DFT results

Q: What does rVV10 give for triclinic C$_8$H$_6$N$_2$O$_2$Se$_4$ (P$\bar{1}$, #2) (remark: doubtful)?
A: The electron effective mass is 0.69 m_0.

Q: What does SCAN give for YAl6BN8 (P3m1)?
A: The electron effective mass is 1.59 m_0.

Q: What does DFT (PBEsol) give for SrNb2O6 (P-31m) (-2.4% biaxial strain in the (0001) plane)?
A: The electron effective mass is 1.29 m_0.

Q: What does HSE06 hybrid DFT give for Cu2GaAlS4 (I-4)?
A: The electron effective mass is 0.23 m_0.

Q: What does HSE12 give for RuP4 (C2221)?
A: The electron effective mass is 0.34 m_0.

Q: What does r2SCAN-L give for monoclinic As$_2$GaInORb$_2$ (Cm, #8) (at 3 GPa)?
A: The electron effective mass is 0.31 m_0.

Q: What does DFT (PBEsol) give for monoclinic CaCs$_2$S$_4$Zn$_2$ (C2/m, #12)?
A: The electron effective mass is 0.28 m_0.

Q: What does HSE06 hybrid DFT give for monoclinic Al$_2$BGaInSb$_5$ (Cm, #8)?
A: The electron effective mass is 0.12 m_0.

Q: What does r2SCAN+D4 give for Yb4Bi2O (I4/mmm)?
A: The electron effective mass is 0.16 m_0.

Q: What does revTPSS give for Ag2UO4 (I4/mmm)?
A: The electron effective mass is 0.41 m_0.

Task: estimate the TASK result for rhombohedral Nb$_2$O$_8$Pb$_3$ (R$\bar{3}$m, #166) (on the lattice of Ba3Nb2O8).
Answer: electron effective mass 1.84 m_0

Q: What does DFT (PBEsol) give for beta-magnesium pyrovanadate (+3% biaxial strain in the (001) plane, other dimensions held) (remark: doubtful)?
A: The electron effective mass is 3.91 m_0.

Q: What does HISS give for trigonal ILaNiO$_6$ (P312, #149)?
A: The electron effective mass is 0.67 m_0.

Q: What does WC give for trigonal BiBr$_6$CdK (P312, #149)?
A: The electron effective mass is 0.78 m_0.

Task: estimate the r2SCAN meta-GGA result for orthorhombic ordered W$_{0.75}$Mo$_{0.25}$O$_3$ (Pmm2, #25) (remark: doubtful).
Answer: electron effective mass 0.27 m_0

Q: What does HSE06 hybrid DFT give for monoclinic fergusonite lutetium niobate (remark: doubtful)?
A: The electron effective mass is 1.40 m_0.

Task: estimate the r2SCAN+rVV10 result for rhombohedral CdPb$_3$S$_2$Se$_2$ (R3m, #160) (-1.5% biaxial strain in the (11-20) plane) (remark: doubtful).
Answer: electron effective mass 0.18 m_0

Task: estimate the HSE06 hybrid DFT result for pyrite-type platinum pernitride.
Answer: electron effective mass 0.65 m_0

Task: estimate the DFT (PBEsol) result for trigonal Ba$_3$Nb$_2$O$_9$Sr (P$\bar{3}$m1, #164) (+2.4% uniaxial strain along [11-20], other dimensions held) (remark: doubtful: the result may have an error that comes from the set-up or the analysis).
Answer: electron effective mass 0.92 m_0

Task: estimate the r2SCAN meta-GGA result for tetragonal Al$_2$BaO$_6$Ti (P4/mmm, #123) (on the lattice of BaAl2HfO6).
Answer: electron effective mass 1.06 m_0

Task: estimate the DFT (PBEsol) result for an ultrathin sheet of MoSSe (remark: doubtful).
Answer: electron effective mass 0.52 m_0

Task: estimate the r2SCAN meta-GGA result for orthorhombic Ag$_2$BaO$_3$SeSi (Cmm2, #35) (+2% biaxial strain in the (100) plane, other dimensions held).
Answer: electron effective mass 0.35 m_0

Task: estimate the SCAN result for cubic HfLiNbO$_6$Sr (F$\bar{4}$3m, #216).
Answer: electron effective mass 0.52 m_0

Task: estimate the mBJ result for tetragonal silver aluminum telluride (I$\bar{4}$2d, #122) (-1.5% biaxial strain in the (100) plane).
Answer: electron effective mass 0.18 m_0